- Cd5Hg5S2Se8 (space group Cm): Stillinger-Weber (force field) (remark: without LO-TO splitting) highest Γ-point phonon frequency 348 cm⁻¹
- AgAs2Sn2 (space group R-3m, No. 166): DFT-PBEsol (remark: without LO-TO splitting) highest Γ-point phonon frequency 166 cm⁻¹
- Br6PbSn (space group R3, No. 146): PBE+D3 (remark: without LO-TO splitting) highest Γ-point phonon frequency 187 cm⁻¹
- ordered AlP0.5Sb0.5 (space group R3m, No. 160), -0.5% biaxial strain in the (0001) plane: DFT (LDA) (remark: without LO-TO splitting) highest Γ-point phonon frequency 422 cm⁻¹
- Ga2ScN3 (space group P3m1), on the lattice of Ga2AlN3: DFT-PBEsol (remark: without LO-TO splitting) highest Γ-point phonon frequency 785 cm⁻¹
- Cl6PbTi (space group R3, No. 146): PBE+D3(BJ) (remark: without LO-TO splitting) highest Γ-point phonon frequency 313 cm⁻¹
- MoS2Se2W (space group P3m1, No. 156), -3% biaxial strain in the (0001) plane: PBE+D3(BJ) (remark: without LO-TO splitting) highest Γ-point phonon frequency 448 cm⁻¹
- CuAu-I ordered In0.5Ga0.5As (space group P-4m2, No. 115), +1.5% biaxial strain in the (001) plane, other dimensions held: revPBE (remark: without LO-TO splitting) highest Γ-point phonon frequency 217 cm⁻¹